r2SCAN+rVV10 run on trigonal ordered Ba0.5Ca0.5AgAs (P-3m1, No. 164) finished: m_h* (ab plane) = 0.12 mₑ, effective mass of holes in the c direction = 0.71 mₑ
DFT (r2SCAN) run on monoclinic Ba8PdAu2P (P2/m, No. 10) finished: formation enthalpy = -0.63 eV/atom
DFT (r2SCAN) run on cubic Sr2Rh (Fm-3m, No. 225) finished: interband imaginary permittivity ε″ at 3 eV = 6.7, interband imaginary permittivity ε″ at 5 eV = 2.3
DFT (r2SCAN) run on cubic Sc2IrAg (Fm-3m, No. 225) finished: mean atomic volume = 18.0 Å^3/atom
DFT (r2SCAN) run on spinel mercury chromium selenide finished: mean atomic volume = 22.7 Å^3/atom
r2SCAN+U run on NaMgVCl6 (P-31c) finished: abs(C_Q) for Mg = 0.973 MHz, highest NQR transition frequency for Mg = 0.292 MHz, electric field gradient (EFG) V_zz at vanadium nuclei = 7.59 ×10²¹ V/m², EFG asymmetry parameter η at the V site = 0.00, abs(C_Q) for V = 9.54 MHz, highest NQR transition frequency for V = 2.04 MHz
DFT (r2SCAN) run on tetragonal CaCrFeP2 (I-4m2, No. 119) finished: formation enthalpy = -0.74 eV/atom
r2SCAN+U run on triclinic MnMoF6 (P-1, No. 2) finished: Pugh's ratio B/G = 0.93, longitudinal elastic wave velocity (v_l) = 3.29 km/s, v_t = 2.19 km/s, average acoustic velocity = 2.39 km/s, Debye temperature = 294 K, minimum lattice thermal conductivity κ_min = 0.73 W/m-K
DFT (r2SCAN) run on tetragonal La2CoNi3As4 (P-4m2, No. 115) finished: modulus of elasticity in shear = 65.9 GPa, Young's modulus = 167 GPa, Poisson's ratio σ = 0.27, calculated density = 7.90 g cm⁻³, hydrostatic bulk modulus = 120 GPa, elastic anisotropy (universal index) = 0.17
r2SCAN+U run on CaCrP2O7 (P-1) finished: single-crystal elastic constant C11 = 186 GPa, single-crystal elastic constant C12 = 53.8 GPa, single-crystal elastic constant C13 = 40.2 GPa, single-crystal elastic constant C22 = 220 GPa, single-crystal elastic constant C23 = 48.1 GPa, single-crystal elastic constant C33 = 96.3 GPa
r2SCAN with spin–orbit coupling run on BaZnF4 (Pnma) finished: spin splitting of the valence band = 0.00 meV, k-linear spin-splitting coefficient of the valence band = 0.00 eV Å, magnitude of the conduction-band spin splitting = 0.00 meV, spin-splitting strength α in the conduction band = 0.00 eV Å
DFT (r2SCAN) run on triclinic Pu2Te4O11Cl2 (P-1, No. 2) finished: distance to the convex hull = 0.0 meV/atom, atomization energy per atom = 4.43 eV/atom, calculated density = 5.84 g cm⁻³, SOC-corrected formation energy = -1.830 eV/atom
r2SCAN+U run on distorted trirutile CrTa2O6 finished: single-crystal elastic constant C44 = 83.8 GPa, single-crystal elastic constant C55 = 83.6 GPa, single-crystal elastic constant C66 = 136 GPa, single-crystal elastic constant C15 = -13.1 GPa, single-crystal elastic constant C25 = -5.6 GPa, single-crystal elastic constant C35 = -24.3 GPa
DFT (r2SCAN) run on V2RhC (P63/mmc) finished: single-crystal elastic constant C11 = 427 GPa, single-crystal elastic constant C12 = 176 GPa, single-crystal elastic constant C13 = 162 GPa, single-crystal elastic constant C33 = 474 GPa, single-crystal elastic constant C44 = 86.2 GPa
r2SCAN with spin–orbit coupling run on C6H10Cl2N2O (P-1) finished: spin splitting of the valence band = 0.00 meV, k-linear spin-splitting coefficient of the valence band = 0.00 eV Å, magnitude of the conduction-band spin splitting = 0.00 meV, spin-splitting strength α in the conduction band = 0.00 eV Å
DFT (r2SCAN) run on YCu2Sn2 (C2/m) finished: smallest copper–copper separation d_min = 2.52 angstrom, shortest Cu–Sn bond length = 2.56 angstrom, shortest Y–Cu bond length = 3.15 angstrom
DFT (r2SCAN) run on tetragonal BaRhIn6 (P4/mmm, No. 123) finished: Fermi-level density of states = 0.37 per eV per atom
DFT (r2SCAN) run on LaBiO4 (C2/c) finished: effective mass of electrons = 0.47 mₑ
DFT (r2SCAN) run on orthorhombic ordered Mg0.75Hg0.25O (Pmn21, No. 31) finished: pressure coefficient of the band gap dE_g/dP = 17.3 meV/GPa, calculated change in band gap per unit volumetric strain = -2.02 eV, calculated hydrostatic deformation potential of the lowest direct gap (dE/d ln V) = -1.65 eV, hydrostatic bulk modulus = 117 GPa
DFT (r2SCAN) run on orthorhombic Eu4LuSn3S12 (Pmc21, No. 26) finished: shortest Sn–S bond length = 2.46 angstrom, shortest Lu–S bond length = 2.73 angstrom, shortest Eu–S bond length = 2.95 angstrom
r2SCAN+rVV10 shifted to the HSE06 gap run on Cs3Sn2Br4Cl3 (Immm) finished: calculated E_onset − E_g = 0.00 eV, photon energy hν at the 10 per micron onset of direct absorption = 2.28 eV, absorption coefficient at 589 nm from direct transitions = 6.2 per μm, η_max of an ideal 0.5 μm thick solar cell (direct transitions only) = 32.8 %
DFT (r2SCAN) run on tetragonal Y2Ir3PdGa4 (P-4m2, No. 115) finished: Y 4d PDOS per atom integrated over occupied states = 1.8, mean energy of the filled yttrium 4d states measured from the Fermi level = -2.94 eV, Ir 5d PDOS per atom integrated over occupied states = 8.1, mean energy of the filled iridium 5d states measured from the Fermi level = -2.75 eV, Pd 4d PDOS per atom integrated over occupied states = 9.2, mean energy of the filled palladium 4d states measured from the Fermi level = -3.72 eV
r2SCAN+rVV10 run on tetragonal Ag2CuAlTe4 (I-4, No. 82) finished: average interband ε₂ between 800 and 2500 nm = 13
DFT (r2SCAN) run on orthorhombic Li3AgSe2 (Ibam, No. 72) finished: electron effective mass along [100] = 0.38 mₑ, electron effective mass m_e* along the c direction = 0.41 mₑ, conduction-band effective mass along b = 0.52 mₑ
r2SCAN+U run on CoFeAlO4 (P41) finished: m*_DOS (electrons) = 15 mₑ, effective density of states in the conduction band at 300 K = 1.5e+21 cm⁻³, separation between the lowest conduction band and the next one of the same spin = 0.00 eV, energy separation to the opposite-spin conduction band minimum = 1.00 eV, effective mass of holes = 1.8 mₑ, hole density-of-states effective mass = 1.2 mₑ
r2SCAN+rVV10 run on monoclinic C18H24N6NiS4 (C2, No. 5) finished: effective mass of electrons = 12.00 mₑ
r2SCAN+U run on trigonal BiCo(PO4)2 (P-3m1, No. 164) finished: distance to the convex hull = 103 meV/atom, calculated density = 5.12 g cm⁻³, SOC-corrected formation energy = -1.920 eV/atom
r2SCAN shifted to the HSE06 gap run on trigonal BaGaIO6 (P312, No. 149) finished: n_o(589 nm) = 1.82, refractive index n_c at 589 nm = 1.80
r2SCAN+U run on monoclinic CaLa2MoO6 (P21/c, No. 14) finished: single-crystal elastic constant C44 = 68.8 GPa, single-crystal elastic constant C55 = 52.0 GPa, single-crystal elastic constant C66 = 65.9 GPa, single-crystal elastic constant C15 = 4.5 GPa, single-crystal elastic constant C25 = 10.4 GPa, single-crystal elastic constant C35 = -9.4 GPa
r2SCAN+rVV10 run on orthorhombic ordered KI0.25Br0.75 (Cmmm, No. 65) finished: energy separation between the two highest valence bands = 0.08 eV
DFT (r2SCAN) run on cubic ScFeRh2 (Fm-3m, No. 225) finished: ħω_p (intraband, unscreened) = 3.95 eV, lowest plasmon energy = 9.72 eV, solar absorptance of an opaque sample = 42 %, fraction of daylight transmitted by a 10-nm-thick film = 21 %, average interband ε₂ between 800 and 2500 nm = 36
DFT (r2SCAN) run on orthorhombic BaInGa2 (Pnma, No. 62) finished: abs(C_Q) for In = 71.3 MHz, highest NQR transition frequency for In = 11.6 MHz